First-principles data

Formula; Symmetry; System; Method; Remark; Result
Hf2ZnN; P63/mmc, #194; (0001) face; r2SCAN+rVV10; -; surface energy 2.0 J/m2
SrNdInO4; I4mm; (211) surface; DFT (r2SCAN); perhaps lowered by a distortion; surface energy 0.9 J/m2
KSrNb2O6F; Imma, #74; -; DFT (r2SCAN); -; "shear modulus 88 GPa; Young's modulus 219 GPa"
La3Ga5ZrO14; P321, #150; -; DFT (r2SCAN); -; calculated least direct gap 4.57 eV